Simulation summary

With r2SCAN meta-GGA, we obtain for an O atom (bonded to 2 In and 2 Zn; 2.53 Å from the defect) at interstitial H (charge +1; as a hydroxyl; nearest metals Zn at 2.3 Å, In at 2.5 Å, In at 2.6 Å, In at 2.8 Å and In at 2.9 Å) in amorphous indium zinc oxide with an atomic In:Zn ratio of 1:2 (remark: such values missed their lab check; a learned potential made the glass) a nuclear quadrupole coupling constant C_Q of ¹⁷O of 2.35 MHz and a ηQ of 0.82.
With HSE06 on r2SCAN geometries, we obtain for an O atom (bonded to 1 In and 3 Zn; 3.61 Å from the defect) at interstitial H (charge -1; as a hydroxyl; nearest metals Zn at 2.4 Å, Zn at 2.4 Å, Zn at 2.7 Å, Zn at 2.7 Å and Zn at 3.0 Å) in amorphous indium zinc oxide with an atomic In:Zn ratio of 1:5 (remark: such values missed their lab check; a learned potential made the glass; it may ionize in a larger cell; metals trap two of the electrons, and in HSE06 such forms are almost never as stable as charge +1; includes a lasting rearrangement of the glass) a nuclear quadrupole coupling constant C_Q of ¹⁷O of 2.80 MHz.
Calculations on an O atom (bonded to 2 In and 1 Ga at 1.83 to 2.10 Å) in amorphous indium gallium oxide with an atomic In:Ga ratio of 1:2 (quenched sample no. 8, free of defects) with LAK on r2SCAN geometries (remark: such values missed their lab check; a learned potential made the glass) yield a nuclear quadrupole coupling constant C_Q of ¹⁷O of 5.52 MHz.
With r2SCAN with semicore states, we obtain for an O atom (bonded to 2 In and 1 Ga at 1.87 to 2.13 Å) in a-InGaZnO (In:Ga:Zn = 3:2:1) (quenched sample no. 3, free of defects) (remark: such values missed their lab check; a learned potential made the glass) a nuclear quadrupole coupling constant C_Q of ¹⁷O of 5.99 MHz.